| crystal | space group | system | functional | interatomic distance for the most elongated W–W neighbor pair under 12.5% tensile strain [Å] | interatomic distance for the most elongated W–W neighbor pair under 15% tensile strain [Å] | interatomic distance for the most elongated W–W neighbor pair under 16.3% tensile strain [Å] | interatomic distance for the most elongated W–W neighbor pair under 17.5% tensile strain [Å] | interatomic distance for the most elongated W–W neighbor pair under 18.1% tensile strain [Å] | interatomic distance for the most elongated W–W neighbor pair under 18.8% tensile strain [Å] |
|---|---|---|---|---|---|---|---|---|---|
| W | Im$\bar{3}$m, no. 229 | ordered alloy formed by replacing 1 out of every 16 W atoms with Au, uncharged W$_{15}$Au ordered cell, symmetry Pm-3m, pulled along [100] under uniaxial stress | r2SCAN meta-GGA | 3.697 | 3.784 | 3.826 | 3.859 | 3.859 | 3.855 |